Simulation summary

According to r2SCAN+D4, Cu2ZrBr3Cl3 (space group R3, No. 146) has a formation energy of -1.2 eV/atom.
According to r2SCAN+rVV10, Hg2CdTe2I2 (space group I212121, No. 24) has a formation energy of -0.4 eV/atom.
At the r2SCAN+D4 level, Bi2Ge2As2Se3 (space group P-3m1, No. 164) shows a formation energy of -0.2 eV/atom.
According to r2SCAN+rVV10, BeICl (space group Ima2, No. 46) has a formation energy of -1.1 eV/atom.